Q: What does r2SCAN ΔSCF on r2SCAN+rVV10 geometries give for an O atom (in C10H28GeO2SbSi2; bonded to C and Ge; accepting an H bond from O; one of 2 alike) of the adsorbed product of the step O-Ge(OEt)3* + Sb(SiMe3)3 → O-Ge(OEt)2(Sb(SiMe3)2)* + SiMe3(OEt) (earlier: Ge(OEt)4 binds at O-H and loses OEt as EtOH) on α-cristobalite SiO2 (101) with silanol number αOH = 4.9 nm⁻² (single silanols) (surface coverage 0.61 nm⁻²) (remark: its lab check passed, but had no case like this; the product may have lower forms; less sure, as electrons probably drifted into a level that the hole pulls down)?
A: The BE(O 1s) relative to E_vac of the surface prior to adsorption (single-line experimental calibration) is 537.47 eV, the O 1s relative binding energy (substrate line set to zero) is -0.50 eV and the screening component of the substrate-referenced oxygen 1s binding-energy shift is -0.76 eV.

Task: estimate the HSE06 ΔSCF on r2SCAN+rVV10 geometries result for a surface O atom (bonded to 2 Hf; accepting an H bond from N; 0.8 Å below the adsorbate-free surface's top heavy atom) beside reacted HfCp(NMe2)3 (turned into C11H24HfN3 (with H from the slab, on Hf and O)) on hydroxylated monoclinic HfO2(001), with 7.6 bridging OH per nm² (coverage 0.95 per nm²) (remark: its lab check passed, but had no case like this; other products may be lower).
Answer: BE(O 1s) relative to E_vac of the surface prior to adsorption (single-line experimental calibration) 534.41 eV and O 1s relative binding energy (substrate line set to zero) -0.90 eV

Q: What does r2SCAN ΔSCF on r2SCAN+rVV10 geometries give for an O atom (in C4H11O3Ti; bonded to C and Ti) of the adsorbed product of the step O-Ti(OEt)3* + H2O → O-Ti(OH)(OEt)2* + EtOH (earlier: Ti(OEt)4 monomer binds at O-H and loses OEt as EtOH) on hydroxylated anatase TiO2(001), with 4.7 terminal OH per nm² (coverage 0.78 per nm²) (remark: its lab check passed, but had no case like this; the real surface's full reconstruction is left out; the product may have lower forms)?
A: The BE(O 1s) relative to E_vac of the surface prior to adsorption (single-line experimental calibration) is 536.46 eV, the O 1s relative binding energy (substrate line set to zero) is 0.81 eV, the O 1s XPS shift due to initial-state effects, measured from the substrate's own peak is -0.22 eV and the screening component of the substrate-referenced oxygen 1s binding-energy shift is 1.03 eV.